First-principles data

- InGa3Al4N8 [P1]: DFT (PBE) E$_{mix}$ (ref. GaAlN$_{2}$ and InAlN$_{2}$, both Cm) 14.89 meV atom⁻¹